DFT results

HSEsol gives orthorhombic Ba2ZnBiSb (Cmc21) (remark: doubtful: it includes the strain energy of another functional's geometry) an energy of mixing from Ba2ZnBi2 and Ba2ZnSb2 in the Cmc21 structure of -0.343 meV/atom.

GGA-PBEsol gives monoclinic Ba4Zn2Bi3Sb (Cm) an energy of mixing from Ba2ZnBi2 and Ba2ZnSb2 in the Cmc21 structure of 0.371 meV/atom.